- Cu5Zn8 (I-43m, #217), (110) facet: GGA-PBEsol electron work function 4.73 eV
- telluronevskite (Bi3TeSe2) (P-3m1, #164), (0001) facet: r²SCAN electron work function 5.02 eV
- Zr5In3Si (P6_3/mcm, #193), (21-30) facet: r²SCAN+rVV10 electron work function 4.34 eV
- Co3Sn5Si (C2/m, #12), (110) facet: r²SCAN electron work function 4.31 eV
- Ti6PtBi (Pm-3, #200), (210) facet: r²SCAN electron work function 3.89 eV
- Y3Ag4Al4 (Immm, #71), (411) facet: r²SCAN electron work function 3.90 eV
- FeNb4Se8 (P6_3/mmc, #194), (0001) facet: r²SCAN+rVV10 electron work function 4.67 eV
- Sc5S2 (C2/c, #15), (20-1) facet: r²SCAN+rVV10 electron work function 3.28 eV
- Sc5Rh2In4 (Pbam, #55), (130) facet: r²SCAN electron work function 4.00 eV
- ZrAgZn (P63/mmc), (21-30) surface: r²SCAN electron work function 4.57 eV
- Tm3Mg2Al (P4/mmm, #123), (110) facet: r²SCAN electron work function 3.69 eV
- NdGa3 (P6_3/mmc, #194), (30-31) facet: r²SCAN electron work function 3.65 eV